Computed values

When Rb2Na2ThO4 [C2/m] is calculated with PBEsol (remark: doubtful), the hole effective mass mh* harmonically averaged over directions is 4.380 m_e.
When MgZrIrAl [F4̄3m] is calculated with SG4, the hole effective mass mh* harmonically averaged over directions is 0.620 m_e, the G_Hill is 66.44 GPa, the VRH-averaged elastic modulus E is 173.8 GPa, the C11 is 196.3 GPa and the C12 is 128.3 GPa.
When GaAsSiS [P3m1] is calculated with r2SCAN+rVV10, the hole effective mass mh* harmonically averaged over directions is 0.389 m_e.
We ran BEEF-vdW on Ca₂SeH₂ [I4/mmm] (remark: doubtful) and found that its hole effective mass mh* harmonically averaged over directions is 0.765 m_e.
We ran r2SCAN on Al₂Te₂S [P1] (remark: doubtful) and found that its hole effective mass mh* harmonically averaged over directions is 0.792 m_e.
When Ba₃Mg₃AsN₂H₃ [R3] is calculated with PBEsol (remark: doubtful), the hole effective mass mh* harmonically averaged over directions is 1.601 m_e.
We ran r2SCAN+SOC on KCdTlCl6 [P312] (remark: doubtful) and found that its hole effective mass mh* harmonically averaged over directions is 3.356 m_e.
When Sc₂InGa₂N₅ [I4mm] is calculated with MS1, the hole effective mass mh* harmonically averaged over directions is 0.657 m_e.
We ran r2SCAN+rVV10 on Sr₂HfS₄ [I4/mmm] and found that its hole effective mass mh* harmonically averaged over directions is 0.786 m_e and its median optical transition energy is 5.261 eV.
When Li₂HgSe₂ [I4/mmm] is calculated with r2SCAN, the hole effective mass mh* harmonically averaged over directions is 0.621 m_e.
When MgHgZn2Se4 [I-42m] is calculated with AM05, the hole effective mass mh* harmonically averaged over directions is 0.242 m_e.
We ran HSE06 on Lu₂BiPO₆ [R3m] (remark: doubtful) and found that its hole effective mass mh* harmonically averaged over directions is 5.787 m_e.
When CsMg₂Cd₂As₃ [P4mm] is calculated with SCAN, the hole effective mass mh* harmonically averaged over directions is 0.402 m_e.
We ran r2SCAN on LaSbAs2O8 [I-4] and found that its hole effective mass mh* harmonically averaged over directions is 1.022 m_e and its highest zone-center phonon frequency of the computed cell is 811.9 cm-1.
When FrKAg₂Te₂ [P3̄m1] is calculated with MVS, the hole effective mass mh* harmonically averaged over directions is 0.286 m_e.
When NaPbIrH6 [P3m1] is calculated with LDA, the hole effective mass mh* harmonically averaged over directions is 0.706 m_e, the G_Hill is 7.79 GPa, the VRH-averaged elastic modulus E is 21.40 GPa, the C11 is 71.51 GPa and the C12 is 25.47 GPa.